Simulation summary

| Formula | Space group | Case | Method | Remark | Computed widest gap near the Fermi level [eV] |
|---|---|---|---|---|---|
| PbC2N2S2 | C2/c | neutral N-on-S antisite, 28-atom cell | HISS | doubtful | 2.208 |